First-principles data

With r²SCAN+rVV10, we obtain for ZrNbAl₆ (space group P4/mmm) a shear modulus of elasticity of 106 GPa and a tensile modulus of 248 GPa.

With r²SCAN+rVV10, we obtain for Y₁₀Sb₃Te₃ (space group P6̄2m) a shear modulus of elasticity of 39 GPa and a tensile modulus of 98 GPa.

With r²SCAN, we obtain for MgVSi2O6 (space group C2/c) a shear modulus of elasticity of 81 GPa and a tensile modulus of 200 GPa.

Calculations on CaLaGa (space group P6₃/mmc) with r²SCAN yield a shear modulus of elasticity of 29 GPa and a tensile modulus of 70 GPa.

Calculations on normal spinel Mg2TiO4 (space group Fd-3m) (no spin) with r²SCAN yield a shear modulus of elasticity of 88.6 GPa and a tensile modulus of 226 GPa.

With r²SCAN, we obtain for Cu₂SiTe₃ (space group Cc) a shear modulus of elasticity of 29 GPa and a tensile modulus of 74 GPa.

With r²SCAN, we obtain for MgCu2-type SrPt₂ a shear modulus of elasticity of 54 GPa and a tensile modulus of 143 GPa.

Calculations on Hf2ZnAl5 (space group Pbam) with r²SCAN yield a shear modulus of elasticity of 81 GPa and a tensile modulus of 196 GPa.

With r²SCAN, we obtain for Li₃HoP₂ (space group P3̄m1) a shear modulus of elasticity of 58 GPa and a tensile modulus of 135 GPa.

Calculations on Zr₁₅SnO₃₂ (space group P1) with r²SCAN yield a shear modulus of elasticity of 86 GPa and a tensile modulus of 225 GPa.

Calculations on Gd₂Si (space group I4/mcm) with r²SCAN yield a shear modulus of elasticity of 46 GPa and a tensile modulus of 111 GPa.

With GGA-PBEsol, we obtain for Pd₆B (space group C2/c) a shear modulus of elasticity of 45 GPa and a tensile modulus of 125 GPa.

With r²SCAN, we obtain for YCu₅Si₃ (space group Pnma) a shear modulus of elasticity of 61 GPa and a tensile modulus of 159 GPa.

Calculations on clinopyroxene MgGeO3 (space group C2/c) with r²SCAN+rVV10 yield a shear modulus of elasticity of 75 GPa and a tensile modulus of 190 GPa.

Calculations on Ba8V7O22 (space group C2/m) with r²SCAN+U yield a shear modulus of elasticity of 45 GPa and a tensile modulus of 116 GPa.

Calculations on RuRh (space group P6̄m2) with r²SCAN yield a shear modulus of elasticity of 149 GPa and a tensile modulus of 385 GPa.